First-principles data

Formula	Functional	Remark	Result
amorphous Zr57Al33Hf10 oxide	r²SCAN+rVV10	a learned potential made the glass	vibrational specific heat (harmonic, T = 500 K) 0.574 J g⁻¹ K⁻¹; vibrational specific heat (harmonic, T = 600 K) 0.596 J g⁻¹ K⁻¹
a-Ge$_{0.34}$Sb$_{0.12}$Te$_{0.54}$	r²SCAN+rVV10	a learned potential made the glass	vibrational specific heat (harmonic, T = 100 K) 0.186 J g⁻¹ K⁻¹; vibrational specific heat (harmonic, T = 150 K) 0.208 J g⁻¹ K⁻¹; vibrational specific heat (harmonic, T = 200 K) 0.217 J g⁻¹ K⁻¹; vibrational specific heat (harmonic, T = 250 K) 0.222 J g⁻¹ K⁻¹; vibrational specific heat (harmonic, T = 300 K) 0.224 J g⁻¹ K⁻¹; vibrational specific heat (harmonic, T = 400 K) 0.227 J g⁻¹ K⁻¹
amorphous As12Te50Se38	r²SCAN+rVV10	a learned potential made the glass	vibrational specific heat (harmonic, T = 100 K) 0.193 J g⁻¹ K⁻¹; vibrational specific heat (harmonic, T = 150 K) 0.216 J g⁻¹ K⁻¹; vibrational specific heat (harmonic, T = 200 K) 0.227 J g⁻¹ K⁻¹; vibrational specific heat (harmonic, T = 250 K) 0.232 J g⁻¹ K⁻¹; vibrational specific heat (harmonic, T = 300 K) 0.235 J g⁻¹ K⁻¹; vibrational specific heat (harmonic, T = 400 K) 0.238 J g⁻¹ K⁻¹
amorphous silicon-boron-nitrogen-hydrogen (17 at.% Si, 37 at.% B, 31 at.% N and 15 at.% H, 2.636 g/cm3)	r²SCAN+rVV10	a learned potential made the glass	vibrational specific heat (harmonic, T = 500 K) 1.28 J g⁻¹ K⁻¹; vibrational specific heat (harmonic, T = 600 K) 1.41 J g⁻¹ K⁻¹